Simulation summary

r2SCAN+SOC gives neutral B at an interstitial site (Bᵢ) in CsCl-type LaTl (Pm-3m) (32-atom cell) a density of states N(E) averaged over approximately E_F ± 0.4 eV of 0.773 states/eV per atom.
r2SCAN+rVV10 gives substitutional Ru on the Ir site (Ru_Ir) (next to 3 Al and 6 Th) in Th-Ir-Al compound ThIrAl (P31m) (1 in 9) a density of states N(E) averaged over approximately E_F ± 0.4 eV of 0.586 states/eV per atom.
DFT-LDA predicts that the V-W-Sn compound V₂W₃Sn (Cmmm) has a density of states N(E) averaged over approximately E_F ± 0.4 eV of 0.689 states/eV per atom.
HSE03 predicts that Al substituting for Ni in Ti3Ni (Imm2) (20% Al) has a density of states N(E) averaged over approximately E_F ± 0.4 eV of 0.805 states/eV per atom.
DFT (PBEsol) gives the Cr-Mn-Al compound CrMn₂Al (P4/mmm) a density of states N(E) averaged over approximately E_F ± 0.4 eV of 0.898 states/eV per atom, a spin polarization near the Fermi level of -41.57 % and a maximum local spin moment of 0.656 μ_B.
optB88-vdW gives La2GaAl2Si3 (Pm) a density of states N(E) averaged over approximately E_F ± 0.4 eV of 0.443 states/eV per atom.
vdW-DF2 gives a neutral vacant Al site (Vac_Al) (12-fold site) in Lu-Fe-Al compound LuFe₄Al₈ (I4/mmm) (26-atom cell) a density of states N(E) averaged over approximately E_F ± 0.4 eV of 0.661 states/eV per atom, a spin polarization near the Fermi level of -17.09 %, a net spin magnetic moment per cell of 9.412 μ_B and a maximum local spin moment of 1.313 μ_B.
vdW-DF2 predicts that the Ti-W-Co-Ni compound Ti₆W₃Co₂Ni (Cmmm) (remark: doubtful: the cells may be in different spin or electronic states, so their differences needn't come from the stated change) has a density of states N(E) averaged over approximately E_F ± 0.4 eV of 0.996 states/eV per atom, an isotropic shear modulus μ (Hill approximation) of 50.62 GPa and a Hill Young's modulus E_H of 137.3 GPa.
r2SCAN+SOC gives a neutral Ga antisite on the Ag site (Ga_Ag) (site 1 of 3) in La-Ag-Zn-Ga compound La₂Ag₄ZnGa₃ (P-4m2) (30-atom cell) a density of states N(E) averaged over approximately E_F ± 0.4 eV of 0.554 states/eV per atom.
HISS predicts that substitutional Mo on the vanadium site (Mo_V) in A15 V₃Sn (Pm-3n) (8.33% Mo) has a density of states N(E) averaged over approximately E_F ± 0.4 eV of 0.606 states/eV per atom.
DFT (PBEsol) predicts that Sn substituting for Mg (11-fold site) in Mg4Ag2Cu (R-3m) (1 in 16) has a density of states N(E) averaged over approximately E_F ± 0.4 eV of 0.328 states/eV per atom.
TASK gives a neutral vacant Pt site (Va_Pt) (next to 8 Pt, 2 V and 2 Zr) in Zr-V-Pt compound ZrVPt₆ (P4/mmm) (32-atom cell) a density of states N(E) averaged over approximately E_F ± 0.4 eV of 0.684 states/eV per atom, a spin polarization near the Fermi level of 59.20 %, a net spin magnetic moment per cell of 6.55 μ_B and a maximum local spin moment of 2.165 μ_B.
r2SCAN meta-GGA predicts that substitutional Mn on the Cu site (Mn_Cu) in CuO (copper(II) oxide) (P4₂/mmc) (1 in 16) (remark: doubtful: the cells may be in different spin or electronic states, so their differences needn't come from the stated change) has a density of states N(E) averaged over approximately E_F ± 0.4 eV of 0.221 states/eV per atom.
DFT (PBEsol) predicts that Ba2Au3Zn4Al (P-4m2) has a density of states N(E) averaged over approximately E_F ± 0.4 eV of 0.502 states/eV per atom.
r2SCAN meta-GGA gives NpCuPO (P4/nmm) a density of states N(E) averaged over approximately E_F ± 0.4 eV of 0.725 states/eV per atom, a spin polarization near the Fermi level of 82.49 % and a maximum local spin moment of 2.853 μ_B.
DFT (PBEsol) gives Pd substituting for Rh in CaMg8Rh4 (I4/mmm) (25% Pd) (remark: doubtful: the average over energy may be far from the value at the Fermi level itself, and can even change the other way) a density of states N(E) averaged over approximately E_F ± 0.4 eV of 0.466 states/eV per atom.
r2SCAN meta-GGA predicts that the Rh-Cu compound Rh₄Cu₅ (I4/mmm) has a density of states N(E) averaged over approximately E_F ± 0.4 eV of 1.044 states/eV per atom.
HSE12s gives a neutral Cu antisite on the Ga site (Cu_Ga) in Ca-Pt-Cu-Ga compound CaPtCuGa₂ (I-4m2) (25-atom cell) a density of states N(E) averaged over approximately E_F ± 0.4 eV of 0.395 states/eV per atom.
DFT (PBEsol) predicts that substitutional Pb on the Sn site (Pb_Sn) (next to 4 Ge) in Sn₂Ge₃ (tin germanide) (C2/c) (1 in 12) has a density of states N(E) averaged over approximately E_F ± 0.4 eV of 0.125 states/eV per atom.
DFT-LDA gives CaNi5 (P6/mmm) a density of states N(E) averaged over approximately E_F ± 0.4 eV of 1.482 states/eV per atom, a spin polarization near the Fermi level of -45.86 % and a maximum local spin moment of 0.476 μ_B.
DFT-LDA gives Mn2FePdNi8 (Amm2) a density of states N(E) averaged over approximately E_F ± 0.4 eV of 1.037 states/eV per atom, a spin polarization near the Fermi level of -4.06 % and a maximum local spin moment of 3.330 μ_B.
HSE06 hybrid DFT predicts that neutral B at an interstitial site (Bᵢ) in HfTi₂AlN (hafnium titanium aluminum nitride) (Cmcm) (30-atom cell) has a density of states N(E) averaged over approximately E_F ± 0.4 eV of 0.377 states/eV per atom.
HSE06 hybrid DFT gives substitutional Ni on the Cu site (Ni_Cu) in Cu-Al compound Cu₂Al₃ (P-3m1) (1 in 12) a density of states N(E) averaged over approximately E_F ± 0.4 eV of 0.215 states/eV per atom.
N12 predicts that substitutional Mg on the Ga site (Mg_Ga) in niobium gallium carbide MAX phase (P6₃/mmc) (1 in 8) has a density of states N(E) averaged over approximately E_F ± 0.4 eV of 0.407 states/eV per atom.
r2SCAN+rVV10 predicts that a neutral Zr antisite on the Zn site (Zr_Zn) in Zr-Co-Zn compound ZrCo₂Zn (P4/mmm) (32-atom cell) has a density of states N(E) averaged over approximately E_F ± 0.4 eV of 0.365 states/eV per atom.
DFT (PBEsol) gives a neutral Ni interstitial in Hf6NiSe2 (P31m) (27-atom cell) a density of states N(E) averaged over approximately E_F ± 0.4 eV of 0.662 states/eV per atom.
HSE06 hybrid DFT predicts that a neutral vacant Al site (Vac_Al) (next to 5 Ag and 7 Al) in Ag-Al compound Ag₃Al₅ (P2/m) (32-atom cell) has a density of states N(E) averaged over approximately E_F ± 0.4 eV of 0.285 states/eV per atom.
HSE03 predicts that substitutional Ta on the Hf site (Ta_Hf) (site 1 of 3) in Hf₅N₄ (hafnium nitride) (R-3m) (1 in 20) (remark: doubtful: the average over energy may be far from the value at the Fermi level itself, and can even change the other way) has a density of states N(E) averaged over approximately E_F ± 0.4 eV of 0.374 states/eV per atom.
DFT (PBEsol) predicts that a neutral vacant Co site (Vac_Co) in Ti-Co compound Ti₅Co (P6₃/mmc) (36-atom cell) (remark: doubtful: the average over energy may be far from the value at the Fermi level itself, and can even change the other way) has a density of states N(E) averaged over approximately E_F ± 0.4 eV of 1.276 states/eV per atom.
HSE06 hybrid DFT gives the Ta-Cu-Al compound TaCuAl₂ (P4/mmm) a density of states N(E) averaged over approximately E_F ± 0.4 eV of 0.191 states/eV per atom.
BEEF-vdW predicts that substitutional Pd on the Ru site (Pd_Ru) in La₂RuNi₃Si₄ (lanthanum ruthenium nickel silicide) (P-4m2) (1 in 4) has a density of states N(E) averaged over approximately E_F ± 0.4 eV of 0.546 states/eV per atom.
OFR2 predicts that a neutral vacant Pt site (Vac_Pt) (12-fold site) in Pt₄Si (platinum silicide) (P4/nmm) (40-atom cell) has a density of states N(E) averaged over approximately E_F ± 0.4 eV of 0.663 states/eV per atom.